bare (10-10) surface of GaN, ordered monolayer of the alcohol C18H38O (R-OH → RO* + H*, R = octadecyl, H* on a surface anion), 4.06 × 10¹⁴ molecules/cm², 2 per cell by r2SCAN+rVV10 on rev-vdW-DF2 geometries (remark: this kind of calculation missed its lab check; such changes were mostly too negative) → vacuum level shift ΔE_vac on coating, excluding band bending -0.28 eV
Ru impurity at the Σ7 (321)[-111] symmetric tilt grain boundary of face-centered cubic Rh, one impurity atom per 0.81 nm² by r²SCAN (remark: not checked against measurements; the host has moments that may be an artifact) → surface segregation energy from a substitutional site in bulk Rh, solute left at its as-cleaved site (negative if bound) 0.38 eV
a 4-atom Zn cluster on bare wurtzite ZnO(10-10), unreacted with the surface by GGA-PBEsol (remark: the same calculation in r2SCAN+rVV10 missed its lab check; the flat form isn't level) → energy change on going from the flat-lying to the heaped or upright form -0.49 eV
cubic Y2O3 in Ia-3, Ca on Y's site next to Ge on Y's site, charge +2, spin 1, on the Y site with 6 O at a mean 2.28 Å and the Y site with 6 O at a mean 2.28 Å, about C1 symmetry, nucleus: Ca with 6 O at 2.30 to 2.68 Å, part of the defect, 2.38 Å from the atom with the most spin by DD-PBE0 on HSE06 geometries (remark: the isotropic part lacks core polarization) → isotropic ⁴³Ca hyperfine coupling a 1.35 MHz, anisotropic ⁴³Ca hyperfine constant b (A∥ = a + 2b) -0.04 MHz
aminated monoclinic HfO2(001), with 3.8 bridging NH2 and 3.8 bridging OH per nm², then modified (NH2 replaced by Cl: 3.8 per nm²), recoil ejection of HfCl from the surface, outward-normal kick to the whole HfCl group incl. shared ligands, 5 Hf-O and 1 Cl-Hf bonds to the surface, Hf 2.26 Å below the highest atom, 1.06 nm² cell, 0 K by r2SCAN molecular dynamics (remark: not checked against measurements; may be off, as the trajectory didn't conserve energy well; may be lower, as a weaker kick's trajectory was cut short; it passes close to another atom; the threshold for a recoil of one of its atoms alone could be quite different) → threshold recoil energy for ejection of Hf as HfClO(OH) 14.1 eV
bare W(110) surface, reaction Si2H6 → SiH3* + SiH3* (dissociative adsorption), 1.13 nm² surface cell by RPBE//r2SCAN+rVV10 (remark: not checked against measurements) → overall reaction energy, from the separated reactants to the product -3.90 eV
amorphous oxide with a metal composition of In:Ga:Zn = 5:1:3, O atom (bonded to 2 In, 1 Ga and 1 Zn; 3.59 Å from the defect) at interstitial H (charge -1; as a hydroxyl; nearest metals Ga at 2.3 Å, Zn at 2.4 Å, In at 2.7 Å, Zn at 2.8 Å and In at 2.9 Å) by HSE06 on r2SCAN geometries (remark: such values missed their lab check; a learned potential made the glass; it may ionize in a larger cell; metals trap two of the electrons, and in HSE06 such forms are almost never as stable as charge +1; includes a lasting rearrangement of the glass) → ¹⁷O QCC (C_Q) 2.52 MHz
amorphous indium-zinc oxide (1:2 In:Zn), O atom (neighbours In at 2.09 Å (which has 5 O), In at 2.22 Å (6 O), In at 2.29 Å (6 O), In at 2.31 Å (6 O)), pristine, quenched model 6 by r²SCAN (remark: not checked against measurements; a learned potential made the glass) → initial-state oxygen 1s core-electron binding energy minus its mean value in the film without defects -0.09 eV
amorphous gallium-zinc oxide (2:1 Ga:Zn), Zn atom (bonded to 4 O; 3.27 Å from the defect) at an O vacancy (charge +2; the missing O was bonded to 2 Ga and 1 Zn; nearest metals Zn at 1.9 Å, Ga at 1.9 Å, Ga at 3.0 Å, Zn at 3.3 Å and Ga at 3.5 Å) by HSE06 on r2SCAN geometries (remark: such values missed their lab check; a learned potential made the glass) → ⁶⁷Zn C_Q 26.1 MHz
Al on Si's site with added H near the interface of nitrided SiO2 on 4H-SiC(11-20), interface 1, 2.1 Å inside the 4H-SiC by HISS (remark: one site in one model; a metastable level in HSE06; the passivant doesn't stay bonded at the defect; its depth differs with its charge; the same calculation in HSE06 missed its lab check) → ε(-1/-2) − E_VBM, 4H-SiC 2.67 eV
amorphous oxide with a metal composition of In:Ga:Zn = 3:2:1, Ga atom (neighbours O at 1.81, 1.85 and 1.93 Å; H at 1.66 Å; nearest metal In at 3.16 Å; 1.66 Å from the defect) at an O vacancy holding one H (charge +1; as H on metal; the missing O was bonded to 2 In, 1 Ga and 1 Zn; nearest metals Ga at 1.9 Å, Zn at 2.1 Å, In at 2.3 Å, In at 2.7 Å and In at 3.2 Å) by LAK on r2SCAN geometries (remark: such values missed their lab check; a learned potential made the glass) → ⁷¹Ga quadrupolar coupling constant C_Q -17.6 MHz, asymmetry parameter of the nuclear quadrupole interaction 0.75
amorphous In-Zn oxide (In:Zn = 1:3), Zn atom (bonded to 4 O; 3.40 Å from the defect) at an O vacancy (charge 0; the missing O was bonded to 1 In and 3 Zn; nearest metals Zn at 1.6 Å, Zn at 1.8 Å, Zn at 1.8 Å, In at 2.6 Å and Zn at 3.1 Å) by r²SCAN (remark: not checked against measurements; a learned potential made the glass; with the core hole its sign may differ) → initial-state zinc 1s core-electron binding energy minus its mean value in the film without defects 0.17 eV, initial-state zinc 1s core-electron binding energy minus that of the same atom without the defect -0.01 eV
reaction Ir(cyclo[CCHCHCHCH])* → Ir* + cyclo[CCHCHCHCH]* on Si-terminated IrSi(011) (axes b < a < c) precovered with 15.3 Si per nm², surface cell area 1.57 nm² by RPBE//rev-vdW-DF2 (remark: an adsorbed state may be short-lived; the saddle has no imaginary mode on a rigid slab; the layer is metastable) → forward barrier E_a,fwd, referenced to the adsorbed reactant 1.18 eV
clean (001) face of TiSi2 in the C54 structure, Cl atom (bonded to Mo) of intact adsorbed MoCl5, surface coverage 0.64 nm⁻² by PBEsol ΔSCF on r2SCAN+rVV10 geometries (remark: not checked against measurements; the thin slab distorts; the surface is metastable, as it has a lower form; at best metastable, as a reacted form is lower; a charge-transfer final state, so the main line may lie higher) → Cl 2p3/2 binding energy shift relative to Cl bonded to H in gas-phase HCl (work function of the adsorbate-free surface added) -6.32 eV
H-decorated B_Si near the (001) Si–HfO2 interface, top interface HfO2/Si(001), no. 1, 8.6 Å on the Si side by HISS (remark: one site in one model; not checked against measurements) → passivation reaction energy referenced to molecular H2 (E_F at Si mid-gap, negative = exothermic) 0.31 eV
wurtzite AlN(0001) film sandwiched between Ti-terminated TiN(111) electrodes under short-circuit conditions, 8 cation planes thick, rock-salt TiN strained to fit the film, abrupt single-domain model, with 1 N added for each outermost cation at its top interface, polarized away from the top interface by PBEsol on r2SCAN+rVV10 geometries (remark: not checked against measurements; an electrode reconstructed; sensitive to spin in the reference capacitor) → change in electron barrier height at the top interface relative to the stoichiometric interface 1.53 eV